First-principles data

isomerization of the cyclic adsorbate cyclo[CCCCHCHCH]* to ring-opened CCHCHCHCC* on Ir(111) was studied in rev-vdW-DF2, where its C-C distance in the transition state (breaking bond) equals 1.95 Å, its magnitude of the transition state's imaginary frequency (rigid slab) equals 356 cm-1, its net Bader charge on the adsorbate in the transition state equals -0.56 e and its zero-point correction to the forward barrier equals -0.08 eV.